With transition-state theory on optB88-vdW//r2SCAN+rVV10, we obtain for the reaction HfCp(NMe2)3 → C11H22HfN3* + H* (by C-H scission; HfCp(NMe2)3 = (cyclopentadienyl)tris(dimethylamido)hafnium) at a full inhibitor layer of 3-hexyne (bound by hexyne → C6H9* + ½ H2; 3.4 per nm²), less one molecule per cell, on W (110), bare (in-plane cell area 1.48 nm², pressure of the gas 10 Pa) (remark: not checked against measurements; assumes that the H is carried off; with estimated vibrations) a log10(r_net / s⁻¹) per site at 150 °C, competing reactions neglected of -6.2, a log10(r_net / s⁻¹) per site at 250 °C, competing reactions neglected of -6.4 and a log10(r_net / s⁻¹) per site at 350 °C, competing reactions neglected of -6.5. Calculations on the reaction Hf(OtBu)4 → Hf(OtBu)3* + OtBu* (Hf(OtBu)4 = tetrakis(tert-butoxo)hafnium) on amorphous HfO2 with 6.7 OH per 100 Å² of surface (in-plane cell area 2.39 nm², pressure of the gas 10 Pa) with transition-state theory on optB88-vdW//r2SCAN+rVV10 (remark: r2SCAN+rVV10 missed its lab check on sticking probabilities; a higher saddle may lie on the way; an approximate top, which may be no true saddle; one patch of a glass that a learned potential made; the product can fall back, so it assumes a further step that takes 1 s; with estimated vibrations) yield a log10(r_net / s⁻¹) per site at 150 °C, competing reactions neglected of -4.7, a log10(r_net / s⁻¹) per site at 250 °C, competing reactions neglected of -3.8, a log10(r_net / s⁻¹) per site at 350 °C, competing reactions neglected of -5.7 and a log10(r_net / s⁻¹) per site at 450 °C, competing reactions neglected of -7.8. Calculations on the reaction [C5H9O2]* + MoO2Cl2 → Cl* + [C5H9O2]MoO2Cl at a full inhibitor layer of pivalic acid (bound by tBuCOOH + OH* → C5H9O2* + H2O; 2.8 per nm²), less one molecule per cell, on amorphous SiO2 with 4.1 OH per 100 Å² of surface (in-plane cell area 1.45 nm², pressure of the gas 10 Pa) with transition-state theory on r2SCAN+rVV10 (remark: not checked against measurements; one patch of a glass that a learned potential made; the slab has a lower form; with estimated vibrations) yield a log10(r_net / s⁻¹) per site at 250 °C, competing reactions neglected of -10.8, a log10(r_net / s⁻¹) per site at 400 °C, competing reactions neglected of -8.6 and a log10(r_net / s⁻¹) per site at 550 °C, competing reactions neglected of -7.2. With transition-state theory on r2SCAN+rVV10, we obtain for the reaction Hf(NMe2)4 → C8H23HfN4* + H* (by C-H scission; Hf(NMe2)4 = tetrakis(dimethylamido)hafnium) at a full inhibitor layer of butanal (bound by butanal → C4H7O* + ½ H2; 3.8 per nm²) on Ru (0001), bare (in-plane cell area 1.57 nm², pressure of the gas 10 Pa) (remark: not checked against measurements; a product has no bond to the surface, and might desorb; assumes that the H is carried off; with estimated vibrations) a log10(r_net / s⁻¹) per site at 150 °C, competing reactions neglected of -11.6, a log10(r_net / s⁻¹) per site at 250 °C, competing reactions neglected of -10.7 and a log10(r_net / s⁻¹) per site at 350 °C, competing reactions neglected of -10.0.